Simulation summary

Li₂Zr₃N₄ (R3̄m); DFT (PBEsol); logarithmic average phonon frequency ω_log 29.2 meV; λ_L (clean limit) 62 nm; coherence length ξ of the defect-free superconductor 34 nm; relative width of the superconducting gap distribution on the Fermi surface 45 %; twice the first moment of the Eliashberg function α²F(ω) 1196 meV²